Calculated properties

At the r²SCAN level, MnFePt6 (Fm-3m) shows a spin polarisation near the Fermi level of -1.93 %, a shear modulus (Hill average) of 90.38 GPa, a Young's modulus (Hill average) of 240.4 GPa, an elastic constant C11 of 318.0 GPa, an elastic constant C12 of 194.9 GPa and an elastic constant C44 of 117.0 GPa.
According to PBEsol, HfVTi2O8 (Cmm2, #35) (remark: doubtful) has a spin polarisation near the Fermi level of 93.22 %.
According to revPBE, NbTi3O8 (C2/m, #12) (remark: doubtful: the run may have ended in a false, metastable or unconverged electronic or spin state) has a spin polarisation near the Fermi level of 5.93 % and a largest spin moment on one atom of 0.034 μB.
At the r²SCAN+rVV10 level, WReS2Se2 (P-6m2, #187) (under an applied pressure of 6 GPa) shows a spin polarisation near the Fermi level of 38.15 % and a largest spin moment on one atom of 0.682 μB.
According to PBEsol, PdCo2 (I4/mcm) has a spin polarisation near the Fermi level of -77.02 % and a largest spin moment on one atom of 1.861 μB.
At the PBEsol level, BaCaVO4 (I4mm, #107) (+1.5% (100) biaxial strain) shows a spin polarisation near the Fermi level of 84.28 %, a largest spin moment on one atom of 0.735 μB, an energy relative to the unstrained cell of 3.343 meV/atom and a mean in-plane stress, positive in tension of 2.782 GPa.
According to PBEsol, ReCuPt4Ga2 (R-3m) has a spin polarisation near the Fermi level of 1.32 %.
According to PBE, a sheet of FeBr2 (iron dibromide) has a spin polarisation near the Fermi level of -100 % and a largest spin moment on one atom of 3.484 μB.
At the PBEsol level, Hf3V2N5 (Immm, #71) (with the lattice vectors of Hf3Zr2N5) (remark: doubtful) shows a spin polarisation near the Fermi level of 29.30 % and a largest spin moment on one atom of 1.319 μB.
At the RPBE level, Ni2In-type Mn2Sn shows a spin polarisation near the Fermi level of -2.67 % and a largest spin moment on one atom of 3.125 μB.
According to PBEsol, CoFe (Pm-3m, #221) has a spin polarisation near the Fermi level of -64.67 %, a shear modulus (Hill average) of 99.07 GPa, a Young's modulus (Hill average) of 257.9 GPa, an elastic constant C11 of 292.0 GPa, an elastic constant C12 of 179.0 GPa and an elastic constant C44 of 144.3 GPa.
According to PBE, Pt2RuNiSi4 (Pm, #6) has a spin polarisation near the Fermi level of 0.40 % and a largest spin moment on one atom of 0.227 μB.
At the PBE level, Pb2TiMoO6 (Fm-3m, #225) (remark: doubtful) shows a spin polarisation near the Fermi level of 18.75 % and a largest spin moment on one atom of 0.478 μB.
At the PBE level, Nd2SbO2 (I4/mmm) (+2% biaxial strain in the (110) plane) shows a spin polarisation near the Fermi level of 91.41 % and a largest spin moment on one atom of 2.915 μB.
According to PBE+rVV10L, MnSe (P63/mmc) (remark: not the ground state) has a spin polarisation near the Fermi level of 8.73 % and a largest spin moment on one atom of 3.873 μB.
At the r²SCAN level, Ba3TaTi2O9 (P4/mmm) (remark: doubtful) shows a spin polarisation near the Fermi level of 43.06 %.
According to WC, a sheet of VSnSe4 (+2% in-plane uniaxial strain perpendicular to the shortest lattice vector, other dimensions fixed) (remark: doubtful) has a spin polarisation near the Fermi level of 54.03 % and a largest spin moment on one atom of 1.067 μB.
At the PBEsol level, CsCl-type TiCo (remark: doubtful) shows a spin polarisation near the Fermi level of 12.64 %.
At the LDA level, Heusler TiCo2Sn (Fm-3m) (remark: doubtful: the average over energy may be far from the value at the Fermi level itself, and can even change the other way) shows a spin polarisation near the Fermi level of -2.52 %.
According to PBEsol, Cs2CuF4 (I4/mmm, #139) has a spin polarisation near the Fermi level of -98.44 % and a largest spin moment on one atom of 0.699 μB.
At the revTPSS level, TaV2MoSe6 (R3) (+1.5% biaxial strain in the (0001) plane) (remark: doubtful: the average over energy may be far from the value at the Fermi level itself, and can even change the other way) shows a spin polarisation near the Fermi level of 14.68 %.
According to PBE+D3(BJ), VMoS2Se2 (P3m1, #156) (+0.75% (0001) biaxial strain) has a spin polarisation near the Fermi level of -43.92 %, a largest spin moment on one atom of 0.722 μB, an energy relative to the unstrained cell of 1.304 meV/atom and a mean in-plane stress, positive in tension of 1.669 GPa.
According to PBEsol, Sr2TiRuO6 (P4/mmm) (remark: doubtful) has a spin polarisation near the Fermi level of 18.53 % and a largest spin moment on one atom of 0.343 μB.
According to r²SCAN+rVV10, Rb2AgTiF6 (Fm-3m, #225) has a spin polarisation near the Fermi level of 99.90 % and a largest spin moment on one atom of 0.909 μB.
According to PBE, V3Al (Pm-3n) (on the lattice of V3Ga) has a spin polarisation near the Fermi level of -0.59 % and a largest spin moment on one atom of 0.271 μB.
At the PBE level, Bi2MnFeO6 (R3, #146) (remark: doubtful) shows a spin polarisation near the Fermi level of -85.57 %.
According to PBEsol, VGe3 (Pm-3n, #223) (+1.5% [111] uniaxial strain) (remark: doubtful) has a spin polarisation near the Fermi level of -39.88 %.
At the revPBE level, a sheet of VTe2 shows a spin polarisation near the Fermi level of 78.08 %.
At the PBEsol level, Fe2Co3Pt3 (Fmmm, #69) (with the lattice vectors of Fe2Co3Ni3) (remark: doubtful) shows a spin polarisation near the Fermi level of 2.80 %.
At the PBEsol level, LaTiAl2O6 (P4/nbm) (remark: doubtful: the average over energy may be far from the value at the Fermi level itself, and can even change the other way) shows a spin polarisation near the Fermi level of 93.78 %.
At the PBE+D3(BJ) level, WMo2ReS8 (P3m1, #156) (+1% (0001) biaxial strain) shows a spin polarisation near the Fermi level of 18.60 %, a largest spin moment on one atom of 0.408 μB, an energy relative to the unstrained cell of 1.523 meV/atom and a mean in-plane stress, positive in tension of 1.936 GPa.
At the r²SCAN level, HfNb2VO8 (Cmmm, #65) (+1.6% [001] uniaxial strain) shows a spin polarisation near the Fermi level of 89.37 % and a largest spin moment on one atom of 1.895 μB.